DFT results

According to r2SCAN meta-GGA, AlGaMo2B4 in No. 187 has a mass per unit volume of 6.67 g/cm3, a cohesion energy of 5.49 eV/atom and a total DOS at the Fermi energy of 0.365 per eV per atom.

According to r2SCAN+rVV10, Cd3I5Br in Pmmn has a mass per unit volume of 5.55 g/cm3, an energy above the convex hull of competing phases of 75 meV/atom and a cohesion energy of 2.11 eV/atom.

According to r2SCAN+rVV10, CdBaSbP in No. 139 has a mass per unit volume of 5.95 g/cm3, an energy above the convex hull of competing phases of 34 meV/atom, a cohesion energy of 3.26 eV/atom and a total DOS at the Fermi energy of 0.08 per eV per atom.

At the r2SCAN meta-GGA level, Ca6La6O24B7F3 in No. 174 shows a mass per unit volume of 4.56 g/cm3 and a cohesion energy of 6.64 eV/atom.

At the rev-vdW-DF2 level, Tl2CaSr3N2 in No. 38 shows a mass per unit volume of 6.13 g/cm3, an energy above the convex hull of competing phases of 0 meV/atom and a total DOS at the Fermi energy of 0.43 per eV per atom.

At the r2SCAN meta-GGA level, LiTi2Ir4 in P4/mmm shows a mass per unit volume of 13.93 g/cm3, a cohesion energy of 6.18 eV/atom and a total DOS at the Fermi energy of 0.513 per eV per atom.

At the r2SCAN meta-GGA level, SnCaF6 in No. 148 shows a mass per unit volume of 3.32 g/cm3, an energy above the convex hull of competing phases of -90 meV/atom and a cohesion energy of 4.65 eV/atom.

According to r2SCAN+rVV10, Si2N2IBr in No. 5 has a mass per unit volume of 3.99 g/cm3, an energy above the convex hull of competing phases of 40 meV/atom and a cohesion energy of 4.70 eV/atom.

According to r2SCAN+rVV10, Cu3KSe3 in No. 223 has a mass per unit volume of 5.08 g/cm3, an energy above the convex hull of competing phases of 22 meV/atom, a cohesion energy of 3.55 eV/atom and a total DOS at the Fermi energy of 0.63 per eV per atom.

According to r2SCAN+rVV10, YSn4O13P3 in No. 173 has a mass per unit volume of 4.94 g/cm3, an energy above the convex hull of competing phases of 84 meV/atom and a cohesion energy of 5.41 eV/atom.

According to r2SCAN meta-GGA, CaAu2 in Imma has a mass per unit volume of 10.73 g/cm3, a cohesion energy of 3.74 eV/atom and a total DOS at the Fermi energy of 0.302 per eV per atom.

According to r2SCAN+rVV10, InGaCl6 in P312 has a mass per unit volume of 3.33 g/cm3, an energy above the convex hull of competing phases of 7 meV/atom and a cohesion energy of 3.10 eV/atom.

According to r2SCAN+D4, Te3Cl2 in No. 20 has a mass per unit volume of 4.31 g/cm3 and an energy above the convex hull of competing phases of 58 meV/atom. In the lab, Te3Cl2 (P21/c) shows a density of 4.9 g/cm³ (single crystal, observed density, direct density measurement).

According to r2SCAN+rVV10, TaRaN2 in No. 129 has a mass per unit volume of 8.07 g/cm3, a cohesion energy of 6.11 eV/atom and a total DOS at the Fermi energy of 0.336 per eV per atom.

At the r2SCAN+rVV10 level, Tl3IBr2 in Cmcm shows a mass per unit volume of 7.18 g/cm3, an energy above the convex hull of competing phases of 18 meV/atom and a cohesion energy of 2.77 eV/atom.

At the r2SCAN meta-GGA level, Be2LaSi2 in No. 139 shows a mass per unit volume of 4.40 g/cm3, an energy above the convex hull of competing phases of 77 meV/atom, a cohesion energy of 4.54 eV/atom and a total DOS at the Fermi energy of 0.40 per eV per atom.

According to r2SCAN+rVV10, Rb2TlBiF6 in R3 has a mass per unit volume of 5.64 g/cm3, an energy above the convex hull of competing phases of 49 meV/atom and a cohesion energy of 3.81 eV/atom.

According to r2SCAN meta-GGA, LuRbO2 in No. 122 has a mass per unit volume of 5.82 g/cm3, an energy above the convex hull of competing phases of 111 meV/atom and a cohesion energy of 5.53 eV/atom. As measured, LuRbO2 (R-3m) has a density of 7.6 g/cm³.

According to r2SCAN meta-GGA, PtTh in No. 221 has a mass per unit volume of 14.90 g/cm3, a cohesion energy of 6.83 eV/atom and a total DOS at the Fermi energy of 1.038 per eV per atom.

According to r2SCAN+rVV10, Cu2CsI3 in No. 63 has a mass per unit volume of 5.19 g/cm3 and a cohesion energy of 2.96 eV/atom. Experimentally, Cu2CsI3 (Cmcm) has a density of 5.01 g/cm³ (single crystal).

At the r2SCAN meta-GGA level, Sr4OI3Br3 in No. 186 shows a mass per unit volume of 4.57 g/cm3, an energy above the convex hull of competing phases of 27 meV/atom and a cohesion energy of 3.97 eV/atom.

According to r2SCAN+rVV10, InCsH4 in No. 121 has a mass per unit volume of 2.94 g/cm3, an energy above the convex hull of competing phases of 58 meV/atom and a cohesion energy of 2.25 eV/atom.

At the r2SCAN+rVV10 level, Ti2CN4 in No. 164 shows a mass per unit volume of 3.73 g/cm3 and a cohesion energy of 6.32 eV/atom.

At the r2SCAN meta-GGA level, Tc2Pd4N in R-3m shows a mass per unit volume of 11.36 g/cm3, a cohesion energy of 4.76 eV/atom and a total DOS at the Fermi energy of 1.049 per eV per atom.